According to r2SCAN, Sb1 Sn1 Te3 (P2$_1$/m, No. 11) has a formation energy of -0.2 eV/atom.

According to r2SCAN, Fe2 Hf1 Si2 (Pbcm, No. 57) has a formation energy of -0.5 eV/atom.

At the r2SCAN level, LaInO (P4/nmm) shows a formation energy of -2.2 eV/atom.

According to r2SCAN+D4, Mo3 Se8 W1 (P$\bar{6}$m2, No. 187) has a formation energy of -0.7 eV/atom.